| compound | space group | measured | theory | remark | result |
|---|---|---|---|---|---|
| α-titanium aluminium carbide 312(101̄0) surface | - | - | DFT-r2SCAN | - | γ_surf 2.15 J/m^2 |
| CaMo₂O₄ | No. 227 | - | r2SCAN+U+rVV10 | - | average volume per atom 13.5 A^3/atom |
| AgMnAs₂O₇ | No. 1 | - | DFT-HSE06 | - | site magnetic moment (max.) 3.34 Bohr magnetons; magnetization 0.00 T; ferromagnetic stabilization energy relative to the lowest competing magnetic order -2 meV per magnetic atom |
| Ti₃NbIn₂N₂ | No. 156 | - | DFT-r2SCAN | - | average volume per atom 14.6 A^3/atom |
| CaLaMgTaO₆ | No. 7 | - | the RPA on formation and cohesion (on r2SCAN's orbitals) | - | ACFDT-RPA formation energy -3.38 eV/atom |
| CaMoO3 | Pnma | - | r2SCAN+U | - | decomposition energy (negative if stable) -17 meV/atom |
| CrF₃ (chromium trifluoride) | No. 167 | bulk modulus = 29.2 GPa | r2SCAN+U | - | bulk modulus 45 GPa |
| LiCuO | No. 139 | - | derived from r2SCAN and from the RPA on the volume (on r2SCAN's orbitals) | - | relative contraction on going to the RPA -2.2 % |
| LiScO₂ (lithium scandium oxide) | No. 141 | - | AFQMC on cohesion (with the RPA's size correction) | - | E_coh (AFQMC) 6.03 eV/atom; ratio of the correlation contribution to the total cohesive energy 31 % |
| LiPbCl₃(112̄0) surface | No. 161 | - | r2SCAN+rVV10 | perhaps lowered by a distortion | γ_surf 0.32 J/m^2 |
| ilmenite-type MgMnO₃ | - | - | PBEsol+DMFT at 600 K, paramagnetic | - | largest equal-time local moment along one axis in DMFT 3.16 Bohr magnetons; largest PM-state long-lived site magnetic moment along one axis calculated with DMFT 2.97 Bohr magnetons; calculated energy gap of the paramagnetic state from dynamical mean-field theory 2.74 eV |
| Sr₂SeCl₂ | No. 164 | - | diffusion Monte Carlo on cohesion (with LDA's fixed nodes) | - | cohesive energy E_coh from diffusion quantum Monte Carlo 4.42 eV/atom |
| Ni₂Te₃O₈ | No. 15 | - | r2SCAN+U+rVV10 | - | formation enthalpy -1.21 eV/atom |
| NaSi | C2/c | - | DFT-r2SCAN | - | formation enthalpy -0.07 eV/atom |
| Co₂NbGa | No. 225 | - | r2SCAN+DMFT at 600 K with a fixed double counting, paramagnetic | - | paramagnetic DMFT band gap 0.0 eV; largest equal-time local moment along one axis in DMFT 1.67 Bohr magnetons; largest PM-state long-lived site magnetic moment along one axis calculated with DMFT 0.51 Bohr magnetons |
| BaNiGe₂ | No. 63 | - | DFT-r2SCAN | - | ρ_calc 6.51 g cm⁻³; decomposition energy (negative if stable) 98 meV/atom; crystal binding energy relative to isolated atoms 4.08 eV/atom; N(EF) 0.64 per eV per atom |